Simulation summary

At the r2SCAN+rVV10 level, W(100) (Pm-3n) on AlN(10-10) (P63mc) (remark: this method failed a lab check: work of separation) shows a work of interfacial separation of 3.14 J/m^2.
According to r2SCAN+rVV10, Co(111) (Fm-3m) on Y2C(0001) (R-3m) has a work of interfacial separation of 3.67 J/m^2, a shortest film–substrate distance of 2.71 angstrom and a work function of the film minus that of the substrate of 1.31 eV.
At the r2SCAN+rVV10 level, Cmcm YSi(001) on Fm-3m TaN(100) shows a work of interfacial separation of 1.73 J/m^2, a shortest film–substrate distance of 2.40 angstrom and a work function of the film minus that of the substrate of 0.120 eV.
At the r2SCAN+rVV10 level, CaBr2(110) (Pnnm) on InNbO4(110) (P2/c) shows a work of interfacial separation of 0.612 J/m^2, a shortest film–substrate distance of 2.14 angstrom and an interface dipole Δ of 1.42 eV.